Compound & Theory & Result \\
\hline
sodium fluoride (100) covered by pentaniobium trisilicide (100) & r2SCAN+rVV10 & shortest interatomic distance across the interface 2.12 Å; interfacial dipole 2.30 eV \\
Pm-3m MgAg(110) on P21/m Bi2In4S9(001) & r2SCAN+rVV10 & shortest interatomic distance across the interface 2.41 Å; interfacial dipole -0.532 eV \\
sodium hydride (100) covered by titanium nitride (100) & r2SCAN+rVV10 & shortest interatomic distance across the interface 2.14 Å; interfacial dipole 1.48 eV \\
magnesium orthosilicate (100) covered by cubic tantalum nitride (100) & r2SCAN+rVV10 & shortest interatomic distance across the interface 2.03 Å; interfacial dipole 1.73 eV \\
P63/mmc Ru(10-10) on Fm-3m MgO(100) & r2SCAN+rVV10 & shortest interatomic distance across the interface 2.35 Å; interfacial dipole 1.82 eV \\
monoclinic hafnium oxide (11$\bar{1}$) covered by indium(110), lattice match 2 & r2SCAN+rVV10 & shortest interatomic distance across the interface 2.18 Å; interfacial dipole 0.0486 eV \\
calcium chromate (100) covered by titanium(10$\bar{1}$0) & r2SCAN+rVV10 & shortest interatomic distance across the interface 1.86 Å; interfacial dipole -1.38 eV \\
Fm-3m PbF2(111) on P43212 SiO2(100) & r2SCAN+rVV10 & shortest interatomic distance across the interface 1.60 Å \\